Simulation summary

rev-vdW-DF2 run on Si(001)-2×1 with adsorbed H on all spectator sites, band of the Si-Si stretch of SiH3 bonded to Si (mixed with the motion of the slab's own bonds; one mode per cell) at the reacting site after the step Si2H6(g) → SiH3* + SiH3* (at the two atoms of one dimer (bare Si and bare Ge)), in-plane cell area of 2.4 nm² (remark: not checked against measurements; the product may have lower forms) finished: infrared intensity (per cell, field normal to the surface) = 0.0 km/mol
PBEsol run on (101)-oriented alpha-cristobalite SiO2 with 4.9 Q3 Si-OH surface sites per nm², band of the torsion of OH bonded to Si (mixed with the bend of OH bonded to Hf; one mode per cell) at the reacting site after the step Hf-O-H* + SiH3(NiPr2) → Hf-O-SiH3* + HNiPr2 (earlier: HfCl4 binds at O-H and loses Cl as HCl, then H2O replaces the grafted group's Cl with OH, releasing HCl (three times)), in-plane cell area of 1.6 nm² (remark: not checked against measurements; the product may have lower forms) finished: infrared intensity (per cell, field normal to the surface) = 36 km/mol